| Formula | Space group | System | Theory | Remark | Result |
|---|---|---|---|---|---|
| F6 In1 Mn1 V1 | No. 149 | -2.4% uniaxial strain along [11-20] | DFT (r2SCAN) | - | largest on-site spin moment 4.607 μB; tension-positive uniaxial stress -0.594 GPa |
| Fe2 Nb1 O9 Sr3 | No. 164 | - | PBEsol+SOC | - | density of electronic states g(E) within roughly 0.4 eV on either side of the Fermi level 0.248 states/eV per atom; largest on-site spin moment 2.781 μB; largest single-atom μ_orb (magnitude) 0.035 μB |
| NiSiP2 | P-4m2 | - | DFT (r2SCAN) | - | V/N 16.6 Å3/atom |
| Bi1 Er1 Zr1 | No. 129 | at 3 GPa | DFT (r2SCAN) | - | spin polarization around the Fermi energy -67.38 %; largest on-site spin moment 2.546 μB |
| N4 Nb3 O6 Zr3 | No. 38 | - | hybrid DFT (HSE06) | doubtful: it includes the strain energy of another functional's geometry | ΔHf -2.30 eV/atom |
| Pt3 Sn1 Te8 | No. 164 | - | rev-vdW-DF2 | - | V/N 26.4 Å3/atom |
| TiTe | Cmcm | - | DFT-PBEsol | - | ΔHf -0.69 eV/atom |
| Mg3GaSn4 | Pmmm | -0.5% biaxial strain in the (001) plane | DFT-PBEsol | - | density of electronic states g(E) within roughly 0.2 eV on either side of the Fermi level 0.435 states/eV per atom; total energy per atom referenced to zero strain 0.442 meV atom⁻¹; mean biaxial stress (tension positive) -0.417 GPa |
| Ag3Bi2 | C2/m | - | DFT-PBEsol | - | density of electronic states g(E) within roughly 0.2 eV on either side of the Fermi level 0.367 states/eV per atom |
| Rb2PdSSe | Cm | - | hybrid DFT (HSE06) | - | computed bandgap energy 2.09 eV |
| Cd1 Pd8 | No. 139 | - | GFN1-xTB (tight binding) | - | GH 21.59 GPa; Hill Young's modulus EH 61.10 GPa; elastic tensor component C11 150.4 GPa; elastic tensor component C12 96.32 GPa; elastic tensor component C13 112.0 GPa; elastic tensor component C33 137.1 GPa |
| SrCuSb | P63/mmc | - | DFT-PBEsol | - | V/N 25.3 Å3/atom |